DFT results

According to r2SCAN meta-GGA, Fe5Al8 (I-43m) has a bulk modulus B_0 of 133 GPa.